Simulation summary

| Formula | Symmetry | Case | Method | Remark | Result |
|---|---|---|---|---|---|
| OSG (SiCOH) with two methyl groups per three Si atoms (modeled as Si27C18O45H54) | - | reaction Si-CH3 + H2 → Si-H + CH4 of one molecule with one Si-CH3 bond, mean over 3 typical bonds | PBE0-D3(BJ) on r²SCAN+rVV10 geometries | barely checked against measurements; the glass is a bond-switching model; probably about 0.2 eV too low, to judge by coupled cluster on molecules | transition-state energy relative to the gas-phase molecule and pristine glass 2.99 eV; energy barrier relative to the most stable pre-reaction complex at the bond 3.10 eV |
| bond scission of adsorbed IrO2 that gives IrO* and O* on iridium (211) | - | - | harmonic transition-state theory on r²SCAN+rVV10//rev-vdW-DF2 | the same calculation in rev-vdW-DF2 missed its lab check on barriers | log10(k1/s⁻¹), forward step, T = 200 °C 8.0; log10(k1/s⁻¹), forward step, T = 300 °C 9.0; log10(k1/s⁻¹), forward step, T = 400 °C 9.6; log10(k_rev/s⁻¹) at 300 °C, per site at unit coverages 0.8 |
| H interstitial defect in amorphous Ga2O3 | - | mean over samples, Fermi level at the conduction band minimum, against ½H2 | DD-PBE0 | a learned potential made the glass; the activation energy is too high, to judge by measurements | E_form,min + E_mig (long-range), charge +1 1.73 eV |
| reaction OSiO(a) → SiO(a) + O(a) on PtSi(011), Si termination, b < a < c axis convention | - | - | harmonic transition-state theory on RPBE//rev-vdW-DF2 | - | log10(k1/s⁻¹), forward step, T = 200 °C -4.9; log10(k1/s⁻¹), forward step, T = 300 °C -1.8; log10(k1/s⁻¹), forward step, T = 400 °C 0.4 |
| niobium | Im-3m | Mg on Nb's site at the coherent twin boundary on (112), after sliding sideways from the ideal structure | PBEsol on r²SCAN geometries | not checked against measurements; the reference site may not be converged | ΔE_seg (site adjacent to the fault plane, nearest position, negative = segregation favored) -0.120 eV |
| the reaction AlH3(N(CH3)3)* → AlH3* + N(CH3)3* on Al/Ni-terminated NiAl(110) precovered with 4.3 CO per nm² | - | 0.94 nm² cell | rev-vdW-DF2 | - | transition-state Al–N bond length for the bond being broken 3.30 Å; magnitude of the imaginary vibrational wavenumber at the saddle point, slab kept rigid 13 cm⁻¹; Q_ads^TS (Bader, net) 0.24 e; ΔZPE‡ (forward) -0.11 eV |
| amorphous Ga-Zn oxide (Ga:Zn = 2:1) | - | Zn atom (neighbours O at 1.86, 1.86 and 1.92 Å; H at 1.68 Å; nearest metal Zn at 3.08 Å; 1.68 Å from the defect) at interstitial H (charge 0; as H on metal; nearest metals Zn at 1.7 Å, Zn at 2.8 Å, Ga at 3.2 Å, Ga at 3.3 Å and Ga at 3.4 Å) | LAK on r²SCAN geometries | a learned potential made the glass; the isotropic part lacks core polarization; this form is never the stable one in HSE06 | A_iso(⁶⁷Zn) -87.0 MHz; smallest-magnitude principal value of the ⁶⁷Zn hyperfine tensor -54.0 MHz; ⁶⁷Zn hyperfine tensor eigenvalue of second-largest magnitude -96.0 MHz; largest-magnitude ⁶⁷Zn A-tensor principal component -112 MHz |
| a-SiO2 with a surface OH coverage of 4.1 per nm² | - | bis(ethylcyclopentadienyl)ruthenium adsorbed on a full inhibitor layer of acetic acid (bound by AcOH + OH* → C2H3O2* + H2O; 3.4 per nm²), 1.45 nm² cell, gas at 10 Pa | transition-state theory on HSE06-D3(BJ)//r²SCAN+rVV10 | not checked against measurements; one patch of a glass that a learned potential made; the slab has a lower form; with estimated vibrations | log₁₀ of the equilibrium fractional surface coverage of the undissociated molecule at 250 °C, reactions excluded -7.0 |